Computed values

- a free-standing (111) film of 2 cation layers cut from non-polar orthorhombic (Pbcn) Hf0.5Zr0.5O2, indexed on a 4.9 × 5.7 × 5.2 Å cell, Hf and Zr in alternate planes, bare: LDA on r²SCAN+rVV10 geometries (remark: not checked against measurements; the film left that phase as it relaxed, and what it became depends on the search) slab energy in excess of the bulk crystal divided by the total area of both surfaces 1.340 J m⁻², energy with respect to the bulk monoclinic (P21/c) phase 1205.2 meV per cation, absolute value of the vacuum-level discontinuity across the film 0.01 eV